DFT results

| Formula | Case | Theory | Remark | Result |
|---|---|---|---|---|
| O vacancy near the interface of SiO<sub>2</sub> on Si<sub>0.75</sub>Ge<sub>0.25</sub>(110) strained to Si | 0.1 Å into the Si0.75Ge0.25 from interface 1, total charge +1, reaction: Si-H-Si → Si-Si + H on a nearby anion | HSE06 | one path at one site in one model; the products have a lower arrangement; not checked against measurements | reverse activation energy 1.61 eV; energy difference between final and initial states, E<sub>f</sub> − E<sub>i</sub> 0.27 eV |
| noncrystalline SiO<sub>2</sub> surface with 4.1 OH per 100 Å² | etch step (*O)SiF3 + HCl(g) + NH3(g) → *OH + NH3(g) + SiClF3(g) (HCl breaking the last Si-O back bond, with NH3 as the proton's relay; once the site has reacted with 2 HF), surface Si with pre-reaction bonds to F of 1.56, 1.57 and 1.57 Å and to O of 1.60 Å, of which the 1.60 Å one breaks, lateral cell area 1.45 nm² | r²SCAN+rVV10 | this method missed its lab check on barriers; a barrierless path may exist; a higher saddle may lie on the way; one patch of a glass that a learned potential made; one site of one small amorphous model; the product is barely a minimum; the saddle covers only a later part of the step; the saddle covers only part of the step; the surface is metastable, as it has a lower form | transition-state energy relative to the adsorbed products 0.00 eV |